DFT results

Within r2SCAN+rVV10, a surface Hf atom (bonded to 6 O, and to Cl of the adsorbate; 2.0 Å below the adsorbate-free surface's top heavy atom) beside intact adsorbed SiMe3Cl on hydroxylated (1̄11) surface of monoclinic HfO₂ (2.3 terminal OH/nm², 2.3 bridging OH/nm², 2.3 H₂O/nm²) (coverage = 0.76/nm2) is found to have a d_min(Hf–O) of 2.01 Å, a maximum Hf–O bond length of 2.19 Å and a r(Hf_surf–Cl_ads) of 3.06 Å.